Calculated properties

DFT (LDA) gives TiMoS₂Se₂ in P3m1 a density of states within about 0.4 eV of the Fermi level of 0.298 states/eV per atom.
DFT-r2SCAN gives Zr substituting for Cu in TiCu2Al in Fm-3m (1 in 16) a density of states within about 0.4 eV of the Fermi level of 0.509 states/eV per atom.
SevenNet-l3i5 (machine-learned potential) gives Fe2SnPb3 in Fmm2 a volume of 22 Å³ per atom.
HISS predicts that Mg₈C₈GeN₁₅ in R3m (close pair) (remark: doubtful: it includes the strain energy of another functional's geometry) has an interaction energy of the pair (negative for attraction) of -3.557 eV.
LAK predicts that In₃AlSbAs₃ in Amm2 (remark: doubtful: it includes the strain energy of another functional's geometry) has an energy of mixing from In3AlSb4 and In3AlAs4 in the Amm2 structure of 7.283 meV/atom.
DFT-PBEsol predicts that neutral Va_F in Rb₂OsO₂F₄ in C2/m (36-atom cell, from the pure elements) has a formation energy of 4.0 eV.
DFT-PBEsol gives Cu₈Zn₄Al₇Ga in Fmm2 a density of states within about 0.4 eV of the Fermi level of 0.261 states/eV per atom and an energy of mixing from Cu2ZnAl2 and Cu2ZnGa2 in the Pmmn structure of -2.545 meV/atom.
DFT-r2SCAN predicts that Ti₂WAl₉ in Fmmm has a calculated band gap of 0.0 eV.
DFT-PBEsol gives neutral Va_Ni in CoNi in P3̄m1 (36-atom cell) (remark: doubtful) a net spin moment of the cell of 40.62 μB.
DFT-r2SCAN gives Ge substituting for As (next to 2 Al and 2 In) in In2AlAs3 in C2221 (1 in 12) a lattice constant a of 5.944 Å, a lattice constant b of 18.04 Å, a lattice constant c of 5.932 Å, a mean distance from the doped site to its 4 nearest neighbours of 2.553 Å and a change in volume per atom of 0.360 %.
DFT-HSE06 predicts that the (11-20) surface of YNi4ZnSn2 in R-3m (4.2 Å film) has a density of states within about 0.2 eV of the Fermi level of 0.612 states/eV per atom.
DFT-r2SCAN predicts that a (100)-oriented surface of NbW₄Mo in C2/m (15.5 Å film) has a density of states within about 0.2 eV of the Fermi level of 0.539 states/eV per atom.
HISS gives a (100)-oriented surface of γ-TeO₂ (8.6 Å film) an ionization potential of 7.9 eV.
GAM gives neutral Va_S (site 4 of 4) in Hf₂ZrTaS₈ in P2/m (24-atom cell, from the pure elements) (remark: doubtful: it includes the strain energy of another functional's geometry) a formation energy of 1.7 eV.
SevenNet-l3i5+D3(BJ) (machine-learned potential) predicts that K₂Sn₃Te₅ in C2/m has a shear modulus (Hill average) of 9.51 GPa, a Young's modulus (Hill average) of 24.72 GPa, a Poisson's ratio (Hill average) of 0.299, a longitudinal speed of sound in a polycrystal of 2.555 km/s, a transverse speed of sound in a polycrystal of 1.368 km/s and an elastic Debye temperature of 139.0 K.
MS-B86bl gives Sc_Sb (site 1 of 3) in SbTe in P3̄m1 (1 in 18) (remark: doubtful: it includes the strain energy of another functional's geometry) a substitution energy of -2.8 eV.